Computed values

Calculations on Pt14CuGe (space group P4/mmm) with r2SCAN yield a compression modulus of 256 GPa.
With r2SCAN+U+rVV10, we obtain for Cu7RuV8O32 (space group C2/m) a compression modulus of 114 GPa.
With r2SCAN, we obtain for tetragonal Pt$_5$Co$_4$ (space group I4/mmm, no. 139) a compression modulus of 224 GPa.
With r2SCAN+U, we obtain for V3As2O9 (space group P4bm) a compression modulus of 47 GPa.
With r2SCAN+D4, we obtain for rhombohedral P$_2$Te$_3$O$_{14}$ (space group R$\bar{3}$m, no. 166) a compression modulus of 48 GPa.
Calculations on rhombohedral Nb$_6$Ti$_2$Mg$_2$NaN$_{11}$ (space group R$\bar{3}$m, no. 166) with r2SCAN yield a compression modulus of 238 GPa.
Calculations on triclinic ZnZr$_6$N (space group P$\bar{1}$, no. 2) with r2SCAN yield a compression modulus of 107 GPa.
With r2SCAN, we obtain for triclinic La$_5$NSe$_4$ (space group P$\bar{1}$, no. 2) a compression modulus of 75 GPa.
Calculations on rhombohedral PdSr$_4$Se$_3$ (space group R$\bar{3}$m, no. 166) with r2SCAN yield a compression modulus of 43 GPa.
Calculations on hexagonal Sn$_3$Pt$_2$Ni (space group P6$_3$/mmc, no. 194) with r2SCAN yield a compression modulus of 138 GPa.
Calculations on La2Ni2Al (space group Immm) with r2SCAN yield a compression modulus of 73 GPa.
Calculations on orthorhombic Mo$_4$YGe$_2$ (space group Pnnm, no. 58) with PBEsol yield a compression modulus of 176 GPa.